| Compound | Symmetry | Case | Functional | Lattice thermal conductivity along c at 300 K by the Boltzmann equation in HSE06 [W/(m K)] |
|---|---|---|---|---|
| Al2GaN3 | Cmc21 | temperature: 300, grain: 20 | HSE06 hybrid DFT | 119.49 |